We ran ωB97M(2)//PBE0-D3(BJ) on the gas-phase reaction GaH2(OiPr) → GaH3 + Me2CO (remark: not checked against measurements) and found that its ΔrH(298 K) is 117.1 kJ mol⁻¹. When the surface reaction CH2N(CH2)CHCH(a) → CH2NCH2(a) + C2H2(a) over Ni-terminated Ni2Si(100) (δ phase, axes b < a < c) is calculated with rev-vdW-DF2 (remark: this method missed its lab check), the activation energy from the adsorbed reactant is 1.02 eV. When oxygen-vacancy–fluorine complex near the interface of an amorphous HfO2 film on amorphous InGaZn4O7 (within non-crystalline InGaZn4O7, 6.7 Å from interface no. 1) is calculated with r2SCAN meta-GGA (remark: one site in one model; shallow levels aren't counted), the q for E_VBM ≤ E_F ≤ E_CBM in a-InGaZn4O7 is 1 e. When gaseous WF2Cl⁻ (triplet, anion of: chlorodifluorotungsten) is calculated with r2SCAN-D4//ωB97X-D3(BJ) (remark: the singlet is spin-contaminated, so the true gap is probably about twice this), the electronic energy difference (singlet minus triplet) is 0.23 eV. We ran ωB97M-V with measured sublimation enthalpies on the reaction Ir(CH2CHCHCH2)Cp(g) + 15/2 chd(g) → Ir(s) + 17/2 C6H6(g) + 4 H2(g) + 3 CH4(g) (chd: 1,3-cyclohexadiene) (remark: this method missed its lab check) and found that its ΔH_rxn(298 K) is -6.19 eV. We ran rev-vdW-DF2//r2SCAN+rVV10 on the reaction 1/2 H2(g) → H(surface) on clean Al(110) surface after uptake of 6.7 H atoms/nm² (0.90 nm² surface cell) (remark: r2SCAN+rVV10 missed its lab check; a rebuilt layer, which a real surface needn't reach) and found that its mean energy of reaction for building up this coverage from zero is 0.00 eV and its average reaction energy from 4.4 per nm² to this coverage is -0.06 eV. When the gas-phase reaction AlF3(NH2Me) → AlF3 + MeNH2 is calculated with a collision-limit estimate on r2SCAN-D4//PBE0-D3(BJ) (remark: not checked against measurements), the maximum possible log10 k∞ at 200 °C, k∞ in s⁻¹ is -2.5, the maximum possible log10 k∞ at 300 °C, k∞ in s⁻¹ is 1.1 and the maximum possible log10 k∞ at 400 °C, k∞ in s⁻¹ is 3.5. We ran HSE06-D3//r2SCAN+rVV10 on Hf(MeCp)2Me(OMe) adsorbed on amorphous SiO2 with 4.1 F per nm² (coverage 0.69 per nm², intact) (remark: not checked against measurements; partly dissociated, with a bond stretched by over 18%; one small patch, and a learned potential made the glass; the surface is metastable, as it has a lower form) and found that its adsorption energy (negative if bound) is -0.85 eV.